Calculated properties

compound, symmetry, method, density of states within about 0.4 eV of the Fermi level [states/eV per atom]
PtZn3, "Pm-3m, #221", r²SCAN, 0.272